Simulation summary

When InPt₂U (Fm-3m, cubic) is calculated with DFT (r2SCAN) (remark: not the ground state), the density of states within about 0.2 eV of the Fermi level is 1.273 states/eV per atom, the mean Fermi velocity is 3.045 10⁵ m/s, the spin polarisation near the Fermi level is 58.84 % and the largest spin moment on one atom is 2.161 μB.
We ran rMS-RPBEl on Hg₂S₂SnTe (I4/mmm, tetragonal) and found that its density of states within about 0.2 eV of the Fermi level is 0.268 states/eV per atom.
When Ga₅IrNb (P4/mmm, tetragonal) is calculated with LDA (VWN), the density of states within about 0.2 eV of the Fermi level is 0.487 states/eV per atom.
We ran DFT-PBEsol on Fe₃MnTe₄ (P-42m, tetragonal) and found that its density of states within about 0.2 eV of the Fermi level is 1.197 states/eV per atom, its spin polarisation near the Fermi level is 33.88 %, its largest spin moment on one atom is 2.944 μB, its magnetocrystalline anisotropy per volume (positive for an easy axis) is -0.840 MJ/m³ and its orbital moment of the most magnetic element is 0.056 μB.
When PtTe₄V (P2/m, monoclinic) is calculated with r²SCAN+D3(BJ), the density of states within about 0.2 eV of the Fermi level is 0.442 states/eV per atom, the spin polarisation near the Fermi level is 22.17 % and the largest spin moment on one atom is 1.900 μB.
When O3-CoO₂ is calculated with MS-B86bl, the density of states within about 0.2 eV of the Fermi level is 0.707 states/eV per atom, the mean Fermi velocity is 1.856 10⁵ m/s, the spin polarisation near the Fermi level is -92.78 % and the largest spin moment on one atom is 0.675 μB.
We ran BLYP on Co₇Hf (P-6m2, hexagonal) and found that its density of states within about 0.2 eV of the Fermi level is 1.144 states/eV per atom, its spin polarisation near the Fermi level is -56.86 % and its largest spin moment on one atom is 1.463 μB.
When CoNi4Ag3 (Cmmm) is calculated with HISS, the density of states within about 0.2 eV of the Fermi level is 0.281 states/eV per atom, the spin polarisation near the Fermi level is -8.25 % and the largest spin moment on one atom is 2.024 μB.